BaAu(SeO3)2 (C2/c, monoclinic) | r²SCAN | energy of formation -1.24 eV/atom
EuHfRh2 (P4/mmm, tetragonal) | r²SCAN | energy of formation -0.75 eV/atom
Ba2Pd4Zn3Sn (P-4m2, tetragonal) | r²SCAN | energy of formation -0.57 eV/atom
K3CeP2 (Ibam) | r2SCAN+rVV10 | energy of formation -0.72 eV/atom
KGaOS (Pmc2_1, orthorhombic) | r²SCAN | energy of formation -1.59 eV/atom
TiFeGa (P-62m, hexagonal) | r²SCAN | energy of formation -0.26 eV/atom
CaNbRh (P4/nmm, tetragonal) | r2SCAN+rVV10 | energy of formation -0.30 eV/atom
Hf2PdZn (P4/mmm, tetragonal) | r²SCAN | energy of formation -0.40 eV/atom
NaBi3O4At2 (Amm2, orthorhombic) | r²SCAN | energy of formation -1.23 eV/atom
C4H8N2O5 (P2_1/c, monoclinic) | r2SCAN+rVV10 | energy of formation -0.75 eV/atom
Ti3Cu2In3 (P-62m, hexagonal) | r²SCAN | energy of formation -0.19 eV/atom
MgZn4Bi (F-43m, cubic) | r²SCAN | energy of formation 0.08 eV/atom